[DFT-r2SCAN] intermetallic Y3Co2In3 [C2/m]: density of states at the Fermi level = 0.48 per eV per atom
[DFT-r2SCAN] barium nickel antimonide (BaNi5Sb3) [Cmcm]: density of states at the Fermi level = 0.55 per eV per atom